{"compound": "HfO2", "space_group": "Pca21", "system": "complex of a Zr dopant on a Hf site and a N dopant on an O site, charge 0, spin 1/2, on the O site with 3 Hf at a mean 2.10 Å, about C1 symmetry, nucleus: O with 1 Zr at 2.04 Å and 2 Hf at 2.13 to 2.16 Å, 2.68 Å from the atom with the most spin", "method": "r²SCAN on HSE06 geometries", "remark": "the electron may be partly the host's own; in a test radical the isotropic part was over 25% off the all-electron value", "isotropic hyperfine interaction with the oxygen-17 nucleus [MHz]": -15.6, "anisotropic ¹⁷O hyperfine coupling constant b (A∥ = a + 2b) [MHz]": -7.86}
{"compound": "α-Al2O3", "space_group": "R-3c", "system": "complex of the Cu interstitial and a Mg dopant on an Al site, charge +1, spin 1/2, about C1 symmetry, nucleus: O with 3 Al at 1.86 to 2.04 Å, 1 Cu at 1.95 Å and 1 Mg at 2.08 Å, 1.95 Å from the atom with the most spin", "method": "DFT-HSE06", "isotropic hyperfine interaction with the oxygen-17 nucleus [MHz]": -31.9, "anisotropic ¹⁷O hyperfine coupling constant b (A∥ = a + 2b) [MHz]": -13.7, "e²qQ/h for ¹⁷O [MHz]": -1.80, "EFG asymmetry (V_xx − V_yy)/V_zz": 0.79, "Voronoi spin population of the atom [electrons]": 0.070, "s-projected spin magnetization within the atom's PAW sphere [electrons]": 0.004}